Calculated properties

Calculations on monoclinic Ta$_{2}$W$_{4}$Ga$_{7}$B (No. 5) with r²SCAN yield an average distance d$_{avg}$ from B to the 2 nearest atoms of 2.321 angstrom and an average distance d$_{avg}$ from Ga to the 2 nearest atoms of 2.530 angstrom.